First-principles data

## In<sub>5</sub>AgY (P4/mmm)
r²SCAN+SOC results
DOS near E<sub>F</sub> (about ±0.2 eV): 0.408 states/eV per atom

## Nb<sub>3</sub>TaSbN<sub>3</sub> (Cm)
OFR2 results
DOS near E<sub>F</sub> (about ±0.2 eV): 0.273 states/eV per atom

## Ni<sub>2</sub>RuSi<sub>3</sub> (P4/mmm), at the lattice parameters of RuNi<sub>2</sub>Ga<sub>3</sub>
MVS results
DOS near E<sub>F</sub> (about ±0.2 eV): 0.313 states/eV per atom

## SnAuNi<sub>2</sub> (Cmcm)
r2SCAN meta-GGA results
DOS near E<sub>F</sub> (about ±0.2 eV): 0.523 states/eV per atom

## Zr<sub>2</sub>Hf<sub>2</sub>C (P-3m1)
WC results
DOS near E<sub>F</sub> (about ±0.2 eV): 0.704 states/eV per atom

## Al<sub>4</sub>AgMg (C2/m)
WC results
DOS near E<sub>F</sub> (about ±0.2 eV): 0.370 states/eV per atom

## PbSnGe<sub>3</sub>Si<sub>3</sub> (Pm), (001)-plane biaxial strain: -2%
DFT (PBEsol) results
DOS near E<sub>F</sub> (about ±0.2 eV): 0.108 states/eV per atom
strain energy per atom: 7.546 meV atom⁻¹
average in-plane stress (tensile positive): -2.392 GPa

## Pt<sub>3</sub>Au (Pmmm), at the lattice parameters of RhPt<sub>3</sub>
r2SCAN meta-GGA results
DOS near E<sub>F</sub> (about ±0.2 eV): 1.209 states/eV per atom
average Fermi velocity: 3.602 10⁵ m/s
direction-averaged ω<sub>p</sub>: 6.734 eV
product of resistivity and electron mean free path, averaged over directions: 5.861 10⁻¹⁶ Ω m²